Calculations on the band of the Si-H stretch of SiH bonded to Ge and two Si (one mode per cell) at the reacting site before the step Si2H6(g) → Si2H5* + H* (at two bonded surface atoms (bare Ge and bare Ge)) on H/Si(110) (H-capped everywhere but the reacting site) (1.3 nm² per periodic cell) with r2SCAN+rVV10 yield an avg. bond length (stretching bonds) of 1.497 Å and a longitudinal Cartesian force constant between the bonded atoms of 15.6 eV/Å².
With r2SCAN+rVV10, we obtain for the band of the Hf-H stretch of HfH bonded to five C, N and O (one mode per cell) at the reacting site after the step O-Hf(C5H5)(NMe2)2* → O-HfH(C5H5)(NMe2)* + MeN=CH2 (earlier: HfCp(NMe2)3 binds at O-H and loses NMe2 as HNMe2) on hydroxylated α-cristobalite SiO2(101) (single silanols, 4.9 OH/nm²) (1.6 nm² per periodic cell) (remark: the product may have lower forms) an avg. bond length (stretching bonds) of 1.894 Å and a longitudinal Cartesian force constant between the bonded atoms of 8.7 eV/Å².